The reaction Mo(CO)6 → MoC6O6(NH2)* (in which the surface's Si-N bond parts, with what it took from the surface in brackets) at a full inhibitor layer of HCOOH (bound by HCOOH + NH2* → CHO2* + NH3; 4.3 per nm²), less one molecule per cell, on amorphous Si3N4 with 4.3 NH2 and 4.3 NH per nm² (1.16 nm² cell, gas at 10 Pa) was studied in transition-state theory on rev-vdW-DF2//r²SCAN+rVV10 (remark: not checked against measurements; an unconfirmed saddle; its edge-sharing tetrahedra may be unusually reactive; one patch of a glass that a learned potential made; the slab has a lower form; with estimated vibrations), where its log10 of the surface reaction rate constant relative to the adsorbed state, k in s⁻¹, T = 250 °C equals -2.0. Within transition-state theory on ωB97M-V//r²SCAN+rVV10, the reaction Ru(tmm)(CO)3 → Ru(tmm)(CO)2* + CO (Ru(tmm)(CO)3 = tricarbonyl(trimethylenemethane)ruthenium) at a full inhibitor layer of acetic acid (bound by AcOH + OH* → C2H3O2* + H2O; 3.4 per nm²) on amorphous SiO2 surface with an OH density of 4.1 nm⁻² (1.45 nm² cell, gas at 10 Pa) (remark: not checked against measurements; from a constrained structure, not a true saddle; one patch of a glass that a learned potential made; the constraint may raise the top; the slab has a lower form; with estimated vibrations) is found to have a log10 of the surface reaction rate constant relative to the adsorbed state, k in s⁻¹, T = 250 °C of -4.1.